formula; symmetry; system; theory; remark; highest zone-center phonon [cm⁻¹]
Ni-Hf compound NiHf2; Fm-3m; -; DFT (r2SCAN); without LO-TO splitting; 179
α-diplatinum silicide; -; (110) in-plane biaxial strain of +3.6%; MACE-MPA-0 (machine-learned potential); "doubtful; without LO-TO splitting"; 286
FePt2Co; P4/mmm; -; EAM (force field); without LO-TO splitting; 240
Ti2CuAl2; R3m; -; PET-OMat-S (machine-learned potential); without LO-TO splitting; 310
Mo1 S2 Se2 W1; P-6m2; under uniaxial strain of +2% in the [1-100] direction, other dimensions fixed; PBE+D3(BJ); without LO-TO splitting; 419
cubic sodium selenoantimonate; I-43m; (001) in-plane biaxial strain of +1%; DFT-PBEsol; without LO-TO splitting; 245
Sr3Nb2TiO9 (strontium niobium titanium oxide); P-3m1; -; MACE-MPA-0 (machine-learned potential); without LO-TO splitting; 663
TaS2 (tantalum(IV) sulfide); -; sheet; PET-OMat-S (machine-learned potential); without LO-TO splitting; 365